With PBEsol on HSE06 geometries, we obtain for Sn on Ga's site next to interstitial H in wurtzite GaN in P63mc (charge +1, spin 1/2, about Cs symmetry) (remark: this charge is never the stable one) a net spin on all the Ga atoms of 0.07 electrons, a net spin on all the H atoms of 0.05 electrons, a net spin on all the N atoms of 0.52 electrons and a net spin on all the Sn atoms of 0.35 electrons. With HSE06, we obtain for a defect pair of a Li substitutional on Ga and a Si substitutional on Ga (Li_Ga–Si_Ga) in beta-Ga₂O₃ (0 charge state, spin-1/2, at Ga sites with 4 and 4 O neighbors at average distances of 1.84 and 1.84 Å respectively, near-C1 symmetry) a net spin on all the Ga atoms of -0.02 electrons, a net spin on all the Li atoms of 0.00 electrons, a net spin on all the O atoms of 1.02 electrons and a net spin on all the Si atoms of 0.00 electrons. Calculations on a P-on-Ga antisite (P_Ga) in GaP (S = 1/2 center, net charge -1, symmetry ~C3v) with DD-PBE0 on HSE06 geometries yield a net spin on all the Ga atoms of 0.16 electrons and a net spin on all the P atoms of 0.84 electrons. Calculations on Ga on Sn's site next to interstitial H in rutile SnO2 in P42/mnm (charge +1, spin 1/2, about C1 symmetry) with PBEsol on HSE06 geometries yield a net spin on all the Ga atoms of 0.00 electrons, a net spin on all the H atoms of 0.00 electrons, a net spin on all the O atoms of 1.03 electrons and a net spin on all the Sn atoms of -0.03 electrons.